First-principles data

Task: estimate the PET-OMat-S (machine-learned potential) result for VPdSi [P-62m] (remark: not the ground state).
Answer: lowest optical phonon frequency at Γ (imaginary shown as negative) 98.08 cm⁻¹

Q: What does r2SCAN give for VSn₃S₈ [R-3m]?
A: The density of states within about 0.4 eV of the Fermi energy is 0.368 states/eV per atom, the spin polarisation of the electronic states near the Fermi level is 69.09 % and the maximum atom-resolved spin moment is 1.086 μ_B.

Q: What does rev-vdW-DF2 give for MoSeTe [P-6m2] (+1% biaxial strain in the (0001) plane)?
A: The (0001) out-of-plane strain is -0.493 %.

Q: What does AM05 give for a free-standing 2D crystal of Ti₂GeO₂ (lattice fixed to that of Ta₂GeO₂)?
A: The workfunction is 5.31 eV.